Computed values

| compound | system | method | remark | result |
|---|---|---|---|---|
| silanol-terminated SiO2 (α-cristobalite, (101) face) with 4.9 single ≡Si–OH sites per nm² | C atom (bonded to 3 H and C; one of 2 alike) of intact adsorbed GaMe2(OiPr), adsorbed at a surface density of 0.61 × 10¹⁴ per cm² | PBEsol ΔSCF on r2SCAN+rVV10 geometries | not checked against measurements | core-level C 1s binding-energy shift (relative to C bonded to 3 H and C in gaseous GaMe2(OiPr), a mean over 2 such atoms) -0.14 eV |
| amorphous HfO2 surface with OH at an areal density of 6.7 nm⁻² | C atom (bonded to 3 H and Al; 0.3 Å below the adsorbate-free surface's top heavy atom) of intact adsorbed AlMe2(OiPr), adsorbed at a surface density of 0.84 × 10¹⁴ per cm² | HSE06 ΔSCF on r2SCAN+rVV10 geometries | not checked against measurements; one small patch, and a learned potential made the glass | core-level C 1s binding-energy shift (relative to C bonded to 3 H and Al in gaseous AlMe2(OiPr), 1.95 Å from its heavy neighbour) -2.35 eV |